First-principles data

Formula  Symmetry  Case  Method  Remark  Result
amorphous oxide with a metal composition of In:Ga:Zn = 1:4:1  -  Ga atom (bonded to 5 O at 1.86 to 2.29 Å), defect-free, melt-quenched sample 2  HSE06 on r²SCAN geometries  such values missed their lab check; a learned potential made the glass  quadrupole interaction constant C_Q of the ⁷¹Ga nucleus -21.0 MHz
cleavage of hydrogen from surface-bound CH$_{3}$CH, with CH$_{2}$CH and H both staying adsorbed, on tetragonal WSi$_{2}$(112) terminated by silicon  -  -  rev-vdW-DF2  not checked against measurements; the surface itself rearranges  reaction energy at infinite separation of the adsorbed species -0.04 eV
hydroxylated α-Al$_{2}$O$_{3}$(0001) termination with 15.3 μ-OH/nm²  -  intact adsorbed AlF3, coverage 0.73 × 10¹⁴ cm⁻²  r²SCAN on r²SCAN+rVV10 geometries  -  adsorbate-induced VL shift vs. the surface before adsorption 0.97 eV
amorphous HfO$_{2}$ film surface with an areal OH density of 6.7/nm²  -  reaction O-H* + MoCl5 → O-MoCl4* + HCl at a full inhibitor layer of aniline (bound by aniline + OH* → C6H6N* + H2O; 4.2 per nm²), 1.19 nm² supercell  HSE06-D3(BJ)//r²SCAN+rVV10  not checked against measurements; one patch of a glass that a learned potential made; the adsorbed precursor is ionized, so this holds only at about one per cell  activation energy E$_{a}$ referenced to the adsorbed state 2.34 eV
H at the Σ5 (310)[001] symmetric tilt grain boundary in fcc Cu  -  interstitial, 4.95 solute atoms per nm²  r²SCAN + Landauer transport  this method missed its lab check on pure metals' clean boundaries; may not be converged  excess specific resistance relative to the clean boundary 0.114 fΩ m²; area-specific resistance 0.267 fΩ m²; electron reflection coefficient R (mean) 23.4 %; area-normalized Landauer conductance 0.8770 ×10¹⁵ S/m²
an extra Zn atom in amorphous Al3O3N  -  charge +1, Fermi level at mid-gap, mean over cells' lowest sites  DD-PBE0 on r²SCAN geometries  not checked against measurements; a learned potential made the glass; the glass settled further in some cells  solution energy relative to an isolated Zn atom 0.74 eV
Cl/Si(001)-(2×1) with ε∥ = +3.0%  -  reaction C (second layer) + Si (top layer) → C (top layer) + Si (second layer) (direct exchange between the top two layers; the two bonded atoms swap places directly, with no adatom or vacancy to help), 2.51 nm² surface cell  HSE06-D3(BJ)//r²SCAN+rVV10  not checked against measurements  reaction energy, E(products) − E(reactants) 1.15 eV
an extra Mo atom in fluorosilicate glass (SiOF) with 7% F  -  charge +1, mean over cells' lowest sites  r²SCAN  the glass is a bond-switching model  Bader charge on the Mo atom 0.90 e; total magnetic moment 5 Bohr magnetons
the gas-phase dissociative ionization e⁻ + MoCl3(PMe3) → MoCl3⁺ + PMe3 + 2 e⁻  -  -  B2GP-PLYP-D3(BJ)//ωB97X-D3(BJ)  not checked against measurements; a ground state's spin is unsure  thermochemical threshold E$_{th}$(0 K) 10.48 eV
amorphous indium gallium oxide with an atomic In:Ga ratio of 1:1  -  O atom (bonded to 1 In and 2 Ga; 3.48 Å from the defect) at an O vacancy (charge 0; the missing O was bonded to 1 In and 2 Ga; nearest metals Ga at 1.6 Å, In at 2.2 Å, Ga at 3.1 Å, Ga at 3.7 Å and In at 3.8 Å)  LAK on r²SCAN geometries  such values missed their lab check; a learned potential made the glass; the sign means little, as η is near 1  ¹⁷O quadrupolar coupling constant C_Q -3.16 MHz
antiparallel bilayer of WSi2N4 on MoSi2N4 sliding from AbBcBbA BaAcAaB to AbBcBbA CbBaBbC stacking  -  stacking listed bottom to top, anions in uppercase, layers strained to a common in-plane lattice constant  rev-vdW-DF2  not checked against measurements  lattice constant 2.906 angstrom; change in the potential step ΔV = V(vacuum above) − V(vacuum below) 0.5 mV; switchable vertical polarization in 2D (half the absolute difference in areal dipole density between the two states) 0.002 pC/m
single Mo adatom at an A step (with a square microfacet) of Co(0001)  -  -  RPBE  functionals disagree on its spin  first-neighbour Co distance at the step foot 2.33 angstrom; AIM atomic charge at the step's foot 0.39 e; magnitude of the Hirshfeld spin moment at the step's foot 1.19 Bohr magnetons
the gas-phase dissociative ionization e⁻ + Mo(cod)(CO)2 → Mo(CO)2 + cod⁺ + 2 e⁻  -  cod: 1,5-cyclooctadiene  r²SCAN-D4//ωB97X-D3(BJ)  not checked against measurements; a ground state's spin is unsure  thermochemical threshold E$_{th}$(0 K) 11.21 eV
removal of one oxygen atom from an isolated GeO(OH)$_{2}$ molecule to leave Ge(OH)$_{2}$  -  -  B2GP-PLYP-D3(BJ)//ωB97X-D3(BJ)  not checked against measurements  bond dissociation energy (BDE) at 0 K 3.50 eV
amorphous oxide with a metal composition of In:Ga:Zn = 2:3:1  -  Zn atom (bonded to 4 O; to 5 O without the defect; 3.86 Å from the defect) at interstitial H (charge -1; as H on metal; nearest metals Ga at 1.5 Å, Ga at 1.9 Å, Ga at 3.1 Å, Ga at 3.6 Å and In at 3.8 Å)  r²SCAN  such values missed their lab check; a learned potential made the glass; usually not the lowest form at this charge; includes a lasting rearrangement of the glass  C_Q(⁶⁷Zn) -25.9 MHz; η (EFG) 0.83
w-ZnO with 2.08% Si and 2.08% compensating vacancies on the cation sublattice  -  cell and ions relaxed to zero stress, single Zn$_{46}$SiO$_{48}$ SQS cell  LDA  the same calculation in r2SCAN+rVV10 missed its lab check  ε$_{∞}$,⊥ 4.90; electronic dielectric constant along [0001] 4.98
cleavage of hydrogen from surface-bound CH$_{3}$NCH, with CH$_{2}$NCH and H both staying adsorbed, on NiSi$_{2}$(111) terminated by silicon  -  -  harmonic transition-state theory on RPBE//rev-vdW-DF2  -  log₁₀ of the forward rate constant k$_{f}$ (s⁻¹) at 200 °C 1.0; log₁₀ of the forward rate constant k$_{f}$ (s⁻¹) at 300 °C 3.0; log₁₀ of the forward rate constant k$_{f}$ (s⁻¹) at 400 °C 4.3
amorphous TiO$_{2}$ film surface with an areal OH density of 4.1/nm²  -  tetrakis(dimethylamido)hafnium adsorbed on a full inhibitor layer of bis(dimethylamino)dimethylsilane (bound by SiMe2(NMe2)2 + H* → SiC4H12N* + C2H7N; 2.0 per nm²), 1.46 nm² supercell  r²SCAN+rVV10  not checked against measurements; one patch of a glass that a learned potential made  molecular E$_{ads}$, negative for exothermic adsorption -0.88 eV
the gas-phase dissociative ionization e⁻ + BMe(NEtMe) → BMe + NEtMe⁺ (rearranged) + 2 e⁻  -  -  PBE0-D3(BJ)//ωB97X-D3(BJ)  not checked against measurements  thermochemical threshold E$_{th}$(0 K) 9.58 eV
gas-phase dissociative ionization e⁻ + GaEtCl → GaCl + C2H5⁺ + 2 e⁻  -  -  PBE0-D3(BJ)//ωB97X-D3(BJ)  not checked against measurements  thermochemical threshold E$_{th}$(0 K) 8.88 eV
reaction IrH(PF3)4(g) + Al(CH3)3(g) → IrAl(s) + 4 PF3(g) + C2H6(g) + CH4(g)  -  -  optB88-vdW//rev-vdW-DF2  this method missed its lab check, putting depositions too far uphill  reaction energy without zero-point or thermal corrections -1.03 eV; thermodynamic driving force as ΔG of reaction at 200 °C, each gas at 1 bar -3.68 eV; thermodynamic driving force as ΔG of reaction at 300 °C, each gas at 1 bar -4.21 eV; thermodynamic driving force as ΔG of reaction at 400 °C, each gas at 1 bar -4.72 eV
niobium arsenide (NbAs)  No. 109  unsupported (001) film with a thickness of 1.18 nm, made, 8 atomic layers thick, inequivalent surfaces, Nb-terminated top covered by an ordered hydrogen overlayer at 8.3 atoms nm⁻², T = 300 K, current ∥ the more conductive in-plane ⟨100⟩ axis  PBEsol on rescaled r²SCAN geometries  not checked against measurements; functionals differ widely on its moments  width-normalized ballistic conductance 7.58 G₀/nm; G$_{ballistic}$/A 0.503 ×10¹⁵ S/m²; (G$_{bal}$/A)/(G$_{bal}$/A)_bulk 9.25; σ/σ$_{bulk}$ (same constant τ) 6.16; fraction of the adsorbate-free film's ballistic conductance along the same lattice direction 1.23
the gas-phase dissociative electron attachment e⁻ + AlMe2(NSi2H6) → AlMe(NSi2H6)⁻ + CH3  -  -  PBE0-D3(BJ)//ωB97X-D3(BJ)  not checked against measurements  thermochemical threshold E$_{th}$(0 K) 2.08 eV
reaction cyclo[CH2CHCHCHCHCH]* → C6H6* + H* on Si-terminated hexagonal MoSi2(10-11)  -  -  rev-vdW-DF2  not checked against measurements  reaction energy at infinite separation of the adsorbed species -0.34 eV
overlayer of CH$_{3}$C on Si-terminated Mo$_{5}$Si$_{3}$(110)  -  surface cell area 1.01 nm²  optB88-vdW//rev-vdW-DF2  not checked against measurements  E$_{f}$ per adsorbate at 1.0 nm⁻² (average, referenced to CH$_{4}$(g) and H$_{2}$(g)) 1.36 eV; E$_{f}$ per adsorbate at 3.0 nm⁻² (average, referenced to CH$_{4}$(g) and H$_{2}$(g)) 1.33 eV; E$_{f}$ per adsorbate at 4.0 nm⁻² (average, referenced to CH$_{4}$(g) and H$_{2}$(g)) 1.43 eV; E$_{f}$ per adsorbate at 6.0 nm⁻² (average, referenced to CH$_{4}$(g) and H$_{2}$(g)) 1.54 eV; E$_{f}$ per adsorbate at 7.0 nm⁻² (average, referenced to CH$_{4}$(g) and H$_{2}$(g)) 1.65 eV; E$_{f}$ per adsorbate at 8.0 nm⁻² (average, referenced to CH$_{4}$(g) and H$_{2}$(g)) 1.76 eV
fluorinated rutile SnO2(110), with 4.7 terminal F and 4.7 bridging F per nm²  -  band of the Sn-F stretch of F bonded to Sn (6 modes per cell), cell area 1.3 nm²  GGA-PBEsol  -  average length of the bonds undergoing the stretching vibration 1.910 angstrom
amorphous silicon oxycarbide with 9% C and no H (modelled as Si42C10O64)  -  one He atom, at one cell's bottleneck, in a ring of 9 Si and 9 O atoms, centred 2.43 Å from the nearest atom of the undisturbed glass, closest contact He to O 2.46 Å  r²SCAN on r²SCAN+rVV10 geometries  not checked against measurements; the glass is a bond-switching model  activation energy for permeation, from the gas phase to the top of the easiest path through the glass 0.11 eV; diffusion energy barrier ΔE$_{diff}$ (top of the easiest pathway through the glass, with the lowest-energy site as zero) 0.10 eV
clean NiAl(110)  -  Si atom (bonded to 2 H, and to 2 Ni of the surface) of intact adsorbed SiH4, coverage 1.08 × 10¹⁴ cm⁻²  PBEsol ΔSCF on r²SCAN+rVV10 geometries  its lab check passed, but had no case like this; partly dissociated, with a bond stretched by over 18%  Si 2p3/2 BE (vs. E$_{F}$, one-point calibration to experiment) 100.19 eV
near-interfacial V_O defect with one F atom added, a-Al$_{2}$O$_{3}$ on a-In$_{3}$GaZn$_{2}$O$_{8}$  -  z = 1.3 Å into amorphous In$_{3}$GaZn$_{2}$O$_{8}$, with z = 0 at interface 1  HISS  one site in one model; shallow levels aren't counted  q for E$_{VBM}$ ≤ E$_{F}$ ≤ E$_{CBM}$ in a-In$_{3}$GaZn$_{2}$O$_{8}$ 1 e
dried amorphous SiO$_{2}$ substrate with exposed, strained silicon sites and 1.4 × 10¹⁴ free OH groups per cm²  -  surface O atom (bonded to Si, and to Al of the adsorbate; 0.9 Å below the adsorbate-free surface's top heavy atom) beside reacted AlMe2Cl (split into CH3AlCl (on O) and CH3 (on Si)), coverage 0.69 × 10¹⁴ cm⁻²  PBEsol ΔSCF on r²SCAN+rVV10 geometries  its lab check passed, but had no case like this; one small patch, and a learned potential made the glass; the surface is metastable, as it has a lower form; other products may be lower  O 1s core ionization energy (relative to the vacuum level of the surface with no adsorbate, calibrated using one experimental peak) 537.44 eV; O 1s relative binding energy (substrate line set to zero) -0.74 eV
gas-phase ion-pair formation e⁻ + Sn(OMe) → Sn⁺ + OCH3⁻ + e⁻  -  -  PBE0-D3(BJ)//ωB97X-D3(BJ)  not checked against measurements  thermochemical threshold E$_{th}$(0 K) 8.77 eV
Ti_Hf near the a-HfO$_{2}$/a-SiO$_{2}$ interface  -  0.4 Å into the amorphous HfO2 from interface 2, at a site bonded to 7 O, Fermi level at the VBM of amorphous HfO2, against hcp Ti and hcp Hf  HSE  one site in one model; includes a wider rearrangement of the stack; not converged with the cell's size; a hybrid's energy for a metal is a doubtful reference; not checked against measurements  E$_{form}$(q = -3) 14.08 eV; E$_{form}$(q = -4) 19.28 eV